Simulation summary

| Crystal | Space group | Method | Result |
|---|---|---|---|
| Sr2Ni4GeSi | P-3m1 | r2SCAN | formation energy -0.5 eV per atom |
| BiKRb₂F₆ | Fm3̄m, #225 | r2SCAN | mean Bader basin volume (Rb) 30.6 Å³; mean Bader basin volume (K) 17.7 Å³; mean Bader basin volume (Bi) 17.0 Å³; mean Bader basin volume (F) 19.4 Å³ |
| MnGa2Al6 | P-62m | r2SCAN | formation energy 0.0 eV per atom |
| Mn2RuIr | P4/mmm | r2SCAN | mean Bader charge (Mn) 0.73 e; mean Bader charge (Ru) -0.39 e; mean Bader charge (Ir) -1.06 e |
| SnSc₆Se₅ | C2/m, #12 | r2SCAN | absorption of a small sphere in water (400 to 700 nm) 22 μm²/μm³; absorption of a small sphere in water (700 to 1350 nm) 16 μm²/μm³ |
| Zn₄Sr₃Ge₄ | Immm, #71 | r2SCAN | reflectance (450 nm) 57 %; reflectance (550 nm) 58 %; reflectance (633 nm) 53 %; reflectance (650 nm) 52 % |
| VBiCaO₅ | P1̄, #2 | r2SCAN | bulk over shear modulus 1.86; longitudinal sound speed 4.06 km/s; transverse sound speed 2.27 km/s; mean sound speed 2.53 km/s; Debye temperature 307 K; minimum lattice thermal conductivity 0.80 W/(m K) |
| Ga₃FeTa₂ | P6₃/mmc, #194 | r2SCAN | interband ε2 (0.5 eV) 67; interband ε2 (0.75 eV) 44; interband ε2 (1 eV) 36; interband ε2 (1.25 eV) 27; interband ε2 (1.5 eV) 29; interband ε2 (2 eV) 19 |
| In₂Ca₆NF | Fm3̄m, #225 | r2SCAN | field gradient Vzz (F) 0.00 ×10²¹ V/m² |
| EuMnFeCmO₆ | F4̄3m, #216 | r²SCAN+U | formation energy -2.6 eV per atom |
| AgHfB | P3̄m1, #164 | r2SCAN | states at the Fermi level 0.35 per eV per atom |
| NH₄Al(CO₃)(OH)₂ | Pnma, #62 | r²SCAN+rVV10 | bulk over shear modulus 2.89; longitudinal sound speed 5.92 km/s; transverse sound speed 2.88 km/s; mean sound speed 3.24 km/s; Debye temperature 485 K; minimum lattice thermal conductivity 1.6 W/(m K) |
| AlSr₄Si₃ | Pmm2, #25 | r2SCAN | absorption of a small sphere in water (400 to 700 nm) 13 μm²/μm³; absorption of a small sphere in water (700 to 1350 nm) 5.9 μm²/μm³ |
| Cd₂K₂PoO₆ | C2/m, #12 | r2SCAN | nearest neighbours (Po–O) 2.07 Å; nearest neighbours (Cd–O) 2.32 Å; nearest neighbours (K–O) 2.73 Å |
| Tl₂SbCl₅ | C2, #5 | r²SCAN+rVV10 | electrons per atom (filled shells, Tl 6s) 2.0; band centre from the valence band top (filled shells, Tl 6s) -3.33 eV; electrons per atom (filled shells, Tl 6p) 0.7; electrons per atom (filled shells, Sb 5s) 1.9; band centre from the valence band top (filled shells, Sb 5s) -7.30 eV; electrons per atom (filled shells, Sb 5p) 2.0 |
| GaFeMn₄ | C2/m, #12 | r²SCAN+SOC | magnetic anisotropy constant 0.32 MJ/m³; magnetic anisotropy energy 0.032 meV per magnetic atom |